At the r2SCAN+U level, monoclinic PbNiV2O8 in No. 12 shows a net magnetization of 0.00 μB/atom.

At the r²SCAN level, rhombohedral Hf35TlSn3GeC28Sb10 in No. 146 shows a net magnetization of 0.00 μB/atom.

At the GGA-PBEsol level, hexagonal CuBe4AlO6 in No. 194 shows a formation energy from the elements of -2.57 eV per atom.

According to DD-r2SCANH with spin-orbit coupling, monoclinic CaLu2ZrSeS5 in No. 8 has a computed electronic band gap of 2.63 eV.